DFT results

The (100) surface of Ta2MoSi2 [P4/mbm] (6.5 Å film) was studied in PBEsol, where its electron affinity (EA) equals 4.47 eV.

The (010) face of RbSbF3Br [P-1, triclinic] (t_film = 6.8 Å) was studied in HSE06, where its electron affinity (EA) equals 1.69 eV.

A sheet of PtSn2Se6 [P-31m, trigonal] (number of layers: 1) was studied in optB88-vdW, where its electron affinity (EA) equals 4.82 eV.

The (001) surface of BaTeO4 [P21/c] (6.8 Å film) was studied in MGGAC, where its electron affinity (EA) equals 2.06 eV.

The (100) surface of MgPbSe2 [C2/m] (16.2 Å film) was studied in r2SCAN, where its electron affinity (EA) equals 3.21 eV.

The (010) face of RbGeF2Cl [P21/m, monoclinic] (t_film = 12.0 Å) was studied in PBEsol, where its electron affinity (EA) equals 2.48 eV.

Within rev-vdW-DF2, the (010) surface of GaAlN2 [Cm] (7.9 Å film) is found to have an electron affinity (EA) of 3.69 eV.

The (11-20) face of BiSrBaAt [R3m, rhombohedral] (t_film = 10.0 Å) was studied in PBEsol, where its electron affinity (EA) equals 2.79 eV.

A sheet of ZrHfS2Te2 was studied in mBEEF, where its electron affinity (EA) equals 5.12 eV.

The (11-20) face of Ga3BN2P2 [P3m1, trigonal] (t_film = 6.7 Å) was studied in r²SCAN+SOC, where its electron affinity (EA) equals 3.93 eV.

The (11-20) face of Sr2RaS3 [P-3m1, trigonal] (t_film = 8.7 Å) was studied in r2SCAN, where its electron affinity (EA) equals 1.55 eV.

Within r²SCAN+rVV10, the (100) surface of InAlPAs [Pmn21] (6.1 Å film) is found to have an electron affinity (EA) of 4.69 eV.

The (10-10) face of Pb6STe5 [P-3m1, trigonal] (t_film = 3.9 Å) was studied in vdW-DF-cx, where its electron affinity (EA) equals 4.17 eV.

Within PBEsol, the (001) face of Li2O [P42/mnm, tetragonal] (t_film = 10.7 Å) is found to have an electron affinity (EA) of 1.83 eV.

Within r2SCAN, the (10-10) surface of ZnCN2 [R-3m] (9.3 Å film) is found to have an electron affinity (EA) of 3.93 eV.

Within r2SCAN, the (100) face of Zn2AgBO4 [I-42m, tetragonal] (t_film = 7.1 Å) is found to have an electron affinity (EA) of 5.58 eV.

Within rMS-RPBEl, the (11-20) face of HgSnS2 [R-3m, rhombohedral] (t_film = 7.3 Å) is found to have an electron affinity (EA) of 3.79 eV.

The (100) surface of RbAgHgTe2 [C2/m] (13.7 Å film) was studied in PBEsol, where its electron affinity (EA) equals 3.58 eV.

Within HSE06, the (001) face of Bi2RuNaO6 [P21/c, monoclinic] (t_film = 12.0 Å) (remark: not the ground state) is found to have an electron affinity (EA) of 3.65 eV.

A sheet of PtSnS2Se2 [Cm, monoclinic] (2 ML) was studied in rVV10 (remark: doubtful), where its electron affinity (EA) equals 4.82 eV.

Within PBEsol, the (100) face of HgCd4SeTe4 [Imm2, orthorhombic] (t_film = 6.8 Å) is found to have an electron affinity (EA) of 3.94 eV.

A sheet of AsNbO4 [P-1, triclinic] (number of layers: 1) was studied in rVV10, where its electron affinity (EA) equals 3.56 eV.

A sheet of BiSb2GaTe6 [Cm] (1 layer) was studied in r²SCAN+D3(BJ), where its electron affinity (EA) equals 4.41 eV.

The (11-20) face of In4CdSb4S [R3m, rhombohedral] (t_film = 6.8 Å) was studied in HSE06, where its electron affinity (EA) equals 4.14 eV.

The (11-20) face of Mg5CaAs4 [P-3m1, trigonal] (t_film = 4.3 Å) was studied in PBEsol, where its electron affinity (EA) equals 3.40 eV.

Within PBEsol, a (11-20) film of HgSrO2 (thickness ~12 Å, Cd replacing the outermost Hg atoms) is found to have an electron affinity (EA) of 2.42 eV.

Within HSE06, the (11-20) face of BiTlLiCs [R3m, rhombohedral] (t_film = 9.8 Å) is found to have an electron affinity (EA) of 2.42 eV.

Measurements on PbS (Fm-3m) find an electron affinity of 4.6 eV (300 K). Within PBEsol, the (010) face of PbS [P21/m, monoclinic] (t_film = 8.0 Å) is found to have an electron affinity (EA) of 3.59 eV.

The (010) face of Bi2PdRuHf2 [I-42d, tetragonal] (t_film = 4.5 Å) was studied in PBEsol, where its electron affinity (EA) equals 3.91 eV.

Within r²SCAN+D3(BJ)-ATM, the (110) face of KO [Cmce, orthorhombic] (t_film = 9.6 Å) is found to have an electron affinity (EA) of 0.53 eV.

The (110) face of GeSi3 [I-42d, tetragonal] (11.6 Å slab, dangling bonds saturated with H) was studied in PBEsol, where its electron affinity (EA) equals 3.69 eV.

Within PBEsol, the (100) face of NaO [Immm, orthorhombic] (t_film = 12.5 Å) is found to have an electron affinity (EA) of 1.54 eV.